First-principles data

[harmonic transition-state theory on r2SCAN+rVV10//rev-vdW-DF2] the reaction CH3CH2I* → CH3CHI* + H* on Ru(0001) precovered with 2.0 CH2CHCHCH2 per nm², 1.02 nm² cell (remark: the same calculation in rev-vdW-DF2 missed its lab check on clean surfaces' barriers; only an estimate, as no saddle converged; further bonds break past the saddle): log10 of the forward rate constant in s⁻¹ (200 °C) = -0.7, log10 of the forward rate constant in s⁻¹ (300 °C) = 1.7, log10 of the forward rate constant in s⁻¹ (400 °C) = 3.4
[harmonic transition-state theory on RPBE//rev-vdW-DF2] reaction AlH3(N(CH3)3)* → AlH3* + N(CH3)3* on Al-terminated D023-ZrAl3(110): log10 of the forward rate constant in s⁻¹ (200 °C) = 7.3, log10 of the forward rate constant in s⁻¹ (300 °C) = 8.3, log10 of the forward rate constant in s⁻¹ (400 °C) = 9.0, log10 of the backward rate constant in s⁻¹ (300 °C, per site at unit coverages) = 6.1, log10 of the reaction probability per collision from the gas (300 °C) = -1.7
[harmonic transition-state theory on RPBE//rev-vdW-DF2] reaction Ir(cyclo[CCH₂CH₂CHCHCH₂CH₂CH])* → Ir* + cyclo[CCH₂CH₂CHCHCH₂CH₂CH]* on Ir(111) precovered with 3.9 N per nm², periodic surface cell of 1.03 square nanometres (remark: a lower path may have been missed; DFT didn't follow the whole path; the saddle is mainly another motion than the bond's breaking): log10 of the forward rate constant in s⁻¹ (200 °C) = -21.2, log10 of the forward rate constant in s⁻¹ (300 °C) = -15.2, log10 of the forward rate constant in s⁻¹ (400 °C) = -10.9
[harmonic transition-state theory on RPBE//rev-vdW-DF2] the reaction AlHCl* → AlH* + Cl* on Al/Cu-terminated η2-CuAl(001) (axes b < c < a) (remark: the saddle has no imaginary mode on a rigid slab): log10 of the forward rate constant in s⁻¹ (200 °C) = 6.7, log10 of the forward rate constant in s⁻¹ (300 °C) = 7.6, log10 of the forward rate constant in s⁻¹ (400 °C) = 8.2, log10 of the backward rate constant in s⁻¹ (300 °C, per site at unit coverages) = 7.8
[harmonic transition-state theory on RPBE//rev-vdW-DF2] dissociation of adsorbed Ru(C₂H₅)Cl₃ into adsorbed Ru(C₂H₄)Cl₃ and H on the Al/Ru-terminated RuAl(110) surface: log10 of the forward rate constant in s⁻¹ (200 °C) = 4.3, log10 of the forward rate constant in s⁻¹ (300 °C) = 5.8, log10 of the forward rate constant in s⁻¹ (400 °C) = 6.8, log10 of the backward rate constant in s⁻¹ (300 °C, per site at unit coverages) = 4.4
[harmonic transition-state theory on optB88-vdW//rev-vdW-DF2] the reaction MoNBr3* → MoNBr2* + Br* on Mo/N-terminated β-Mo2N(001) (remark: the same calculation in rev-vdW-DF2 missed its lab check on barriers): log10 of the forward rate constant in s⁻¹ (200 °C) = 12.1, log10 of the forward rate constant in s⁻¹ (300 °C) = 12.2, log10 of the forward rate constant in s⁻¹ (400 °C) = 12.3, log10 of the backward rate constant in s⁻¹ (300 °C, per site at unit coverages) = 11.2
[harmonic transition-state theory on rev-vdW-DF2] detachment of the C(CHCH₃)CHCHCHCHCH ring from Mo(cyclo[C(CHCH₃)CHCHCHCHCH])* on Mo(110), with both the ring and Mo remaining adsorbed (remark: this method missed its lab check on barriers; an adsorbate's ring lies on the surface, and has nearly left its metal; close to its periodic image, so may depend on the cell's size): log10 of the forward rate constant in s⁻¹ (200 °C) = 7.0, log10 of the forward rate constant in s⁻¹ (300 °C) = 8.1, log10 of the forward rate constant in s⁻¹ (400 °C) = 8.9
[harmonic transition-state theory on optB88-vdW//rev-vdW-DF2] CH₂C* → CH₂* + C* step on the tetragonal MoSi₂(112) surface with Si termination (remark: the same calculation in rev-vdW-DF2 missed its lab check on barriers; the surface itself rearranges; the saddle has no imaginary mode on a rigid slab): log10 of the forward rate constant in s⁻¹ (200 °C) = -0.2, log10 of the forward rate constant in s⁻¹ (300 °C) = 2.2, log10 of the forward rate constant in s⁻¹ (400 °C) = 3.8, log10 of the backward rate constant in s⁻¹ (300 °C, per site at unit coverages) = 8.5
[harmonic transition-state theory on RPBE//rev-vdW-DF2] dissociation of adsorbed CCH₂NH₂ into adsorbed CCHNH₂ and H on the Co/Si-terminated CoSi₂(110) surface: log10 of the forward rate constant in s⁻¹ (200 °C) = 5.4, log10 of the forward rate constant in s⁻¹ (300 °C) = 6.9, log10 of the forward rate constant in s⁻¹ (400 °C) = 7.9, log10 of the backward rate constant in s⁻¹ (300 °C, per site at unit coverages) = 5.2
[harmonic transition-state theory on optB88-vdW//rev-vdW-DF2] cleavage of SiCl₄* into SiCl₃* and Cl* on CsCl-structured RuSi(110) with Ru/Si termination and 6.2 preadsorbed Cl per nm², periodic surface cell of 0.97 square nanometres (remark: the same calculation in rev-vdW-DF2 missed its lab check on clean surfaces' barriers; the search may have missed a lower arrangement of the layer; may be too fast, as any rise to the separated fragments isn't counted; DFT didn't follow the whole path): log10 of the forward rate constant in s⁻¹ (200 °C) = -4.7, log10 of the forward rate constant in s⁻¹ (300 °C) = -1.9, log10 of the forward rate constant in s⁻¹ (400 °C) = 0.2, log10 of the reaction probability per collision from the gas (300 °C, if the layer doesn't block it) = -14.0
[harmonic transition-state theory on r2SCAN+rVV10//rev-vdW-DF2] the reaction CH3CH2OH* + F* → CH3CH2O* + HF* on Rh(111) precovered with 9.9 F per nm², 1.01 nm² cell (remark: the same calculation in rev-vdW-DF2 missed its lab check on clean surfaces' barriers; the slab's lower magnetic state isn't used): log10 of the forward rate constant in s⁻¹ (200 °C, per site at unit coverages) = 5.0, log10 of the forward rate constant in s⁻¹ (300 °C, per site at unit coverages) = 6.3, log10 of the forward rate constant in s⁻¹ (400 °C, per site at unit coverages) = 7.3
[harmonic transition-state theory on RPBE//rev-vdW-DF2] decomposition of adsorbed CHCHCCH to adsorbed C₂H₂ and adsorbed CHC on Hf/N-terminated HfN(100): log10 of the forward rate constant in s⁻¹ (200 °C) = -1.3, log10 of the forward rate constant in s⁻¹ (300 °C) = 1.3, log10 of the forward rate constant in s⁻¹ (400 °C) = 3.1, log10 of the backward rate constant in s⁻¹ (300 °C, per site at unit coverages) = 4.5
[harmonic transition-state theory on rev-vdW-DF2] the reaction Si3H8* → SiH3SiH2* + SiH3* on Si-terminated C54-TiSi2(111) precovered with 3.7 N(CH3)2 per nm², 1.36 nm² cell (remark: this method missed its lab check on clean surfaces' barriers; an adsorbed state may be short-lived; it may split as it lands; the layer rearranges into a higher form than its reference, and a lower one may exist; a lower path, on which other bonds change too, may exist): log10 of the forward rate constant in s⁻¹ (200 °C) = -3.8, log10 of the forward rate constant in s⁻¹ (300 °C) = -1.5, log10 of the forward rate constant in s⁻¹ (400 °C) = 0.2
[harmonic transition-state theory on r2SCAN+rVV10//rev-vdW-DF2] ZnF₂* → ZnF* + F* on Pt(111) (remark: the same calculation in rev-vdW-DF2 missed its lab check on barriers): log10 of the forward rate constant in s⁻¹ (200 °C) = 8.6, log10 of the forward rate constant in s⁻¹ (300 °C) = 9.2, log10 of the forward rate constant in s⁻¹ (400 °C) = 9.7, log10 of the backward rate constant in s⁻¹ (300 °C, per site at unit coverages) = 10.8, log10 of the reaction probability per collision from the gas (300 °C) = 0.0
[harmonic transition-state theory on rev-vdW-DF2] reaction Cu(vtms)* → Cu* + vtms* on Cu(111), vtms: vinyltrimethylsilane, SiC5H12 (remark: this method missed its lab check on barriers; DFT didn't follow the whole path): log10 of the forward rate constant in s⁻¹ (200 °C) = 4.4, log10 of the forward rate constant in s⁻¹ (300 °C) = 5.9, log10 of the forward rate constant in s⁻¹ (400 °C) = 7.0, log10 of the backward rate constant in s⁻¹ (300 °C, per site at unit coverages) = 12.4
[harmonic transition-state theory on r2SCAN+rVV10//rev-vdW-DF2] reaction Ni(Me-amd)2* → Ni(Me-amd)* + Me-amd* on Al/Ni-terminated NiAl(110) precovered with 12.2 Al per nm², 1.64 nm² cell, Me-amd: N,N'-dimethylacetamidinate (remark: the same calculation in rev-vdW-DF2 missed its lab check on clean surfaces' barriers; the surface itself rearranges; an adsorbed state may be short-lived; the barrier may be far too high, as the top wasn't joined to the reactant; no saddle, as the path falls straight to the products; may be too fast, as any rise to the separated fragments isn't counted; further bonds break past the saddle): log10 of the forward rate constant in s⁻¹ (200 °C) = 5.7, log10 of the forward rate constant in s⁻¹ (300 °C) = 6.5, log10 of the forward rate constant in s⁻¹ (400 °C) = 7.1
[harmonic transition-state theory on rev-vdW-DF2] the reaction SiCl4* → SiCl3* + Cl* on Ni/Si-terminated NiSi(111) precovered with 1.7 CH2CHCH2 per nm², 1.16 nm² cell (remark: this method missed its lab check on clean surfaces' barriers; DFT didn't follow the whole path; may be too fast, as any rise to the separated fragments isn't counted): log10 of the forward rate constant in s⁻¹ (200 °C) = 7.7, log10 of the forward rate constant in s⁻¹ (300 °C) = 8.5, log10 of the forward rate constant in s⁻¹ (400 °C) = 9.1, log10 of the reaction probability per collision from the gas (300 °C, if the layer doesn't block it) = -3.5
[harmonic transition-state theory on RPBE//rev-vdW-DF2] reaction SiI* + H* → HI* + Si* on Si-terminated NiSi2(111) precovered with 15.6 Si per nm², periodic surface cell of 1.15 square nanometres (remark: the surface itself rearranges; no saddle, and the path may rise further): log10 of the forward rate constant in s⁻¹ (200 °C, per site at unit coverages) = -3.0, log10 of the forward rate constant in s⁻¹ (300 °C, per site at unit coverages) = -0.2, log10 of the forward rate constant in s⁻¹ (400 °C, per site at unit coverages) = 1.8
[harmonic transition-state theory on RPBE//rev-vdW-DF2] surface step TaF₅* + Al* → TaF₄* + AlF* on the Al-terminated Al₃Ta(110) surface carrying 17.2 preadsorbed Al per nm², periodic surface cell of 1.4 square nanometres (remark: the barrier may be too low, as DFT didn't follow the whole path; a lower minimum lies just before the saddle; DFT didn't follow the whole path; may be too fast, as any rise to the separated fragments isn't counted): log10 of the forward rate constant in s⁻¹ (200 °C, per site at unit coverages) = 6.9, log10 of the forward rate constant in s⁻¹ (300 °C, per site at unit coverages) = 7.8, log10 of the forward rate constant in s⁻¹ (400 °C, per site at unit coverages) = 8.4
[harmonic transition-state theory on r2SCAN+rVV10//rev-vdW-DF2] reaction cyclo[C(CH)CCHCHCH]* → cyclo[CCCHCHCH]* + CH* on Si-terminated ZrSi2(021) (axes c < a < b) (remark: the same calculation in rev-vdW-DF2 missed its lab check on barriers; a much lower path may exist): log10 of the forward rate constant in s⁻¹ (200 °C) = -8.1, log10 of the forward rate constant in s⁻¹ (300 °C) = -4.3, log10 of the forward rate constant in s⁻¹ (400 °C) = -1.6, log10 of the backward rate constant in s⁻¹ (300 °C, per site at unit coverages) = -4.8
[harmonic transition-state theory on optB88-vdW//rev-vdW-DF2] TiCl₄* → TiCl₃* + Cl* on H-precovered, Al-terminated Al₃Ti(110) (17.1 H/nm²), periodic surface cell of 1.4 square nanometres (remark: the same calculation in rev-vdW-DF2 missed its lab check on clean surfaces' barriers; an adsorbed state may be short-lived; the search may have missed a lower arrangement of the layer; may be too fast, as any rise to the separated fragments isn't counted): log10 of the forward rate constant in s⁻¹ (200 °C) = 10.7, log10 of the forward rate constant in s⁻¹ (300 °C) = 10.9, log10 of the forward rate constant in s⁻¹ (400 °C) = 11.0
[harmonic transition-state theory on RPBE//rev-vdW-DF2] HCl* + O* → OH* + Cl* step on the Al-terminated (101̄1) facet of Ni₂Al₃: log10 of the forward rate constant in s⁻¹ (200 °C, per site at unit coverages) = 10.9, log10 of the forward rate constant in s⁻¹ (300 °C, per site at unit coverages) = 11.0, log10 of the forward rate constant in s⁻¹ (400 °C, per site at unit coverages) = 11.1, log10 of the backward rate constant in s⁻¹ (300 °C, per site at unit coverages) = -0.4
[harmonic transition-state theory on optB88-vdW//rev-vdW-DF2] SiH₃N(CH₃)₂* → N(CH₃)₂* + SiH₃* on Si-terminated Mo₃Si(110) with 3.7 PF₃ nm⁻² preadsorbed, periodic surface cell of 1.35 square nanometres (remark: the same calculation in rev-vdW-DF2 missed its lab check on clean surfaces' barriers; the layer rearranges into a higher form than its reference, and a lower one may exist; may be too fast, as any rise to the separated fragments isn't counted): log10 of the forward rate constant in s⁻¹ (200 °C) = 0.7, log10 of the forward rate constant in s⁻¹ (300 °C) = 3.1, log10 of the forward rate constant in s⁻¹ (400 °C) = 4.8
[harmonic transition-state theory on rev-vdW-DF2] *CH₂NH₂ → *CH₂NH + *H on Mo₅Si₃(110) (Si-terminated) (remark: this method missed its lab check on barriers): log10 of the forward rate constant in s⁻¹ (200 °C) = 3.1, log10 of the forward rate constant in s⁻¹ (300 °C) = 4.7, log10 of the forward rate constant in s⁻¹ (400 °C) = 5.8, log10 of the backward rate constant in s⁻¹ (300 °C, per site at unit coverages) = -1.4